First-principles data

We ran PBE+D3(BJ) on AlAs2In2Sb (No. 156) and found that its elastic stiffness coefficient c33 is 103.0 GPa, its elastic stiffness coefficient c44 is 21.19 GPa, its VRH Poisson's ratio is 0.302 and its estimated Vickers hardness (empirical correlation) is 3.632 GPa.

When Hf4CN2 (I4/mmm) is calculated with DFT-LDA, the elastic stiffness coefficient c33 is 420.1 GPa, the elastic stiffness coefficient c44 is 134.1 GPa, the VRH Poisson's ratio is 0.272, the v_L (polycrystal) is 5.483 km s⁻¹, the transverse wave speed c_T in a polycrystalline solid is 3.069 km s⁻¹ and the θ_D^el is 432.6 K.

We ran DFT-LDA on NbSiC2 (P63mc) and found that its elastic stiffness coefficient c33 is 410.7 GPa and its elastic stiffness coefficient c44 is 42.65 GPa.

When BaPbS2 (No. 166) is calculated with GGA-PBEsol, the elastic stiffness coefficient c33 is 76.64 GPa and the elastic stiffness coefficient c44 is 41.40 GPa.

We ran GGA-PBEsol on AlIn2P2Sb (No. 164) and found that its elastic stiffness coefficient c33 is 109.9 GPa, its elastic stiffness coefficient c44 is 36.52 GPa, its VRH Poisson's ratio is 0.328, its v_L (polycrystal) is 4.449 km s⁻¹, its transverse wave speed c_T in a polycrystalline solid is 2.249 km s⁻¹ and its θ_D^el is 271.7 K.

When CoFe2Ni (No. 123) is calculated with GGA-PBE, the elastic stiffness coefficient c33 is 213.6 GPa, the elastic stiffness coefficient c44 is 105.6 GPa and the max. atomic spin moment m_s is 2.743 μB.

When zinc zirconate (ZnZrO3) (No. 161) is calculated with GGA-PBEsol, the elastic stiffness coefficient c33 is 229.6 GPa and the elastic stiffness coefficient c44 is 68.95 GPa.

We ran GGA-PBEsol on As3K5Sr2 (No. 139) and found that its elastic stiffness coefficient c33 is 32.11 GPa and its elastic stiffness coefficient c44 is 11.60 GPa.

When HfN3Zr2 (No. 139) is calculated with GGA-PBEsol, the elastic stiffness coefficient c33 is 607.2 GPa, the elastic stiffness coefficient c44 is 124.0 GPa, the VRH Poisson's ratio is 0.251, the v_L (polycrystal) is 7.192 km s⁻¹, the transverse wave speed c_T in a polycrystalline solid is 4.148 km s⁻¹ and the θ_D^el is 604.9 K.

We ran GGA-PBEsol on ScInAlGaO6 (R3) and found that its elastic stiffness coefficient c33 is 245.4 GPa, its elastic stiffness coefficient c44 is 79.75 GPa, its highest phonon frequency at q = 0 for the cell used in the calculation is 656.4 cm^-1, its ΔE_mix vs. R3 ScInAl2O6 and R3 ScInGa2O6 is 6.579 meV atom⁻¹, its VRH Poisson's ratio is 0.299 and its v_L (polycrystal) is 7.285 km s⁻¹.

We ran GGA-PBE on WC-type TaC (P-6m2) and found that its elastic stiffness coefficient c33 is 765.3 GPa and its elastic stiffness coefficient c44 is 74.02 GPa.

When CdGe2O6Zn (No. 146) is calculated with GGA-PBE, the elastic stiffness coefficient c33 is 69.52 GPa, the elastic stiffness coefficient c44 is 21.77 GPa, the highest phonon frequency at q = 0 for the cell used in the calculation is 653.1 cm^-1, the VRH Poisson's ratio is 0.294, the v_L (polycrystal) is 4.988 km s⁻¹ and the transverse wave speed c_T in a polycrystalline solid is 2.695 km s⁻¹.